{"formula": "Pr-doped m-Hf0.5Zr0.5O2 (P21/c), 12.5 cat% Pr, with 3.12% compensating O vacancies", "case": "stress-free, one quasi-random Hf14Zr14Pr4O62 cell", "xc": "LDA", "mean static permittivity (at fixed strain)": 18.8, "lowest principal static permittivity (at fixed strain)": 16.1, "middle principal static permittivity (at fixed strain)": 19.4, "highest principal static permittivity (at fixed strain)": 20.9}
{"formula": "ZrO2 (polar orthorhombic, No. 29) doped with Sc on 6.25% of cation sites and Cl on 3.12% of anion sites", "case": "stress-free, one quasi-random Zr30Sc2O62Cl2 cell", "xc": "LDA", "mean static permittivity (at fixed strain)": 24.9, "static permittivity along the long axis a (at fixed strain)": 21.8, "static permittivity along b (at fixed strain)": 26.5, "static permittivity along the polar axis c (at fixed strain)": 26.5}
{"formula": "tetragonal (P42/nmc) ZrO2 with La on 12.5% of the cation sites and W on 6.25% of the cation sites", "case": "stress-free, one quasi-random Zr26La4W2O64 cell", "xc": "LDA", "remark": "the same calculation in r2SCAN+rVV10 missed its lab check; the tetragonal cell is distorted, and is tetragonal only on average; the cell is held, and may deform if free; functionals disagree widely", "mean static permittivity (at fixed strain)": 35.2, "lowest principal static permittivity (at fixed strain)": 28.0, "middle principal static permittivity (at fixed strain)": 36.5, "highest principal static permittivity (at fixed strain)": 41.1}
{"formula": "monoclinic P21/c ZrO2 co-doped with Sr (6.25%) and W (6.25%) on the cation sublattice", "case": "stress-free, one quasi-random Zr28Sr2W2O64 cell", "xc": "HSE06", "mean static permittivity (at fixed strain)": 22.4, "lowest principal static permittivity (at fixed strain)": 17.8, "middle principal static permittivity (at fixed strain)": 23.0, "highest principal static permittivity (at fixed strain)": 26.3}